Simulation summary

Compound	Symmetry	Method	Tuned share of exact exchange at short range [%]	Spread of the Wannier function that it's tuned on [Å²]
K2CuTaSe4	#70	an optimally tuned hybrid (PBE-based)	32.3	2.49